{"compound": "Rh3Pt", "space_group": "I4/mmm, no. 139", "method": "HSE06", "remark": "doubtful: it includes the strain energy of another functional's geometry", "formation enthalpy [eV/atom]": 0.0}
{"compound": "Sc3TiSn2N2", "space_group": "P3m1, no. 156", "method": "r2SCAN", "atomic volume [Å3/atom]": 16}
{"compound": "VCr2", "space_group": "I4/mmm, no. 139", "method": "r2SCAN", "atomic volume [Å3/atom]": 12}
{"compound": "Sc2MnNbO7", "space_group": "Cm, no. 8", "method": "PBEsol", "formation enthalpy [eV/atom]": -2.8}
{"compound": "Na2MgSiTe4", "space_group": "I-42m, no. 121", "method": "vdW-DF2", "atomic volume [Å3/atom]": 33}
{"compound": "ZrAgGa2", "space_group": "P4/mmm, no. 123", "system": "at a pressure of 4.5 GPa", "method": "PET-OMAD-S (machine-learned potential)", "atomic volume [Å3/atom]": 16}
{"compound": "PtF2Br2", "space_group": "Cmmm, no. 65", "method": "rVV10", "formation enthalpy [eV/atom]": -1.0}
{"compound": "Ti6Se5O", "space_group": "P-62m, no. 189", "method": "vdW-DF-cx", "remark": "doubtful: it includes the strain energy of another functional's geometry", "formation enthalpy [eV/atom]": -1.3}
{"compound": "Mg2InGa", "space_group": "P4/mmm, no. 123", "method": "HSE06", "density of states within about 0.2 eV of the Fermi energy [states/eV per atom]": 0.306}
{"compound": "InAlAsSb", "space_group": "P3m1", "method": "B3LYP", "theoretical band gap [eV]": 0.9}
{"compound": "MgHg3S2Te2", "space_group": "Pm", "method": "PBEsol", "B_0 [GPa]": 46}
{"compound": "LiZrRuSb", "space_group": "F-43m, no. 216", "method": "PBEsol", "B_0 [GPa]": 148}